| Compound | Space group | System | Theory | Remark | Result |
|---|---|---|---|---|---|
| Cd | P63/mmc, #194 | cleavage on the (10-10) plane, cut between atomic planes 1.71 Å apart | r2SCAN+rVV10 on r2SCAN geometries | not checked against measurements | rigid W_sep (both faces together, unrelaxed) 1.757 J m⁻²; σ_max of the rigid traction–separation curve (estimated at the r²SCAN peak position) 10.6 GPa |
| SiC | P63mc | cleavage on the (01-12) plane, 4H polytype, a corrugated cut whose sides interlock by 0.10 Å, with C outermost on one side and Si on the other | r2SCAN+rVV10 on r2SCAN geometries | not checked against measurements; may depend on the slab's thickness | rigid W_sep (both faces together, unrelaxed) 9.39 J m⁻² |